First-principles data

When orthorhombic BaO4Sm2 in Pnma, #62 is calculated with r2SCAN, the VB1–VB2 splitting is 0.00 eV.

We ran r2SCAN on trigonal AlCsFeH6 in P312, #149 and found that its VB1–VB2 splitting is 0.15 eV.

We ran r2SCAN on Na2LiIrCl6 in R3 and found that its VB1–VB2 splitting is 0.00 eV.

We ran r2SCAN+rVV10 on trigonal GeInSe3 in P-31m, #162 and found that its VB1–VB2 splitting is 0.09 eV.

When monoclinic Cl4F2Ga2Hf in C2/m, #12 is calculated with r2SCAN+rVV10, the VB1–VB2 splitting is 0.17 eV.

We ran r2SCAN+rVV10 on Zn2SnSe4 in P-42m and found that its VB1–VB2 splitting is 0.10 eV.

We ran r2SCAN on tetragonal AsO4Rh in I41md, #109 and found that its VB1–VB2 splitting is 0.34 eV.

We ran r2SCAN+rVV10 on triclinic C20H14ClN in P-1, #2 and found that its VB1–VB2 splitting is 0.01 eV.

When Pb2Sn3S8 in C2/m is calculated with r2SCAN+rVV10, the VB1–VB2 splitting is 0.44 eV.

When K2Sn3Cl8 in C2/m is calculated with r2SCAN+rVV10, the VB1–VB2 splitting is 0.06 eV.

We ran r2SCAN+rVV10 on Na3TiCl7 in Cm and found that its VB1–VB2 splitting is 0.52 eV.

We ran r2SCAN+rVV10 on monoclinic Dy2ErTe6Tl3 in C2/m, #12 and found that its VB1–VB2 splitting is 0.91 eV.

When monoclinic C3Cl2O3Os in C2/m, #12 is calculated with r2SCAN+rVV10, the VB1–VB2 splitting is 0.05 eV.

When orthorhombic Ga6La4O15 in Ima2, #46 is calculated with r2SCAN, the VB1–VB2 splitting is 0.00 eV.

We ran r2SCAN+rVV10 on rhombohedral HfI6Li2 in R-3, #148 and found that its VB1–VB2 splitting is 0.00 eV.

When monoclinic HNO3 in P21/c, #14 is calculated with r2SCAN+rVV10, the VB1–VB2 splitting is 0.00 eV.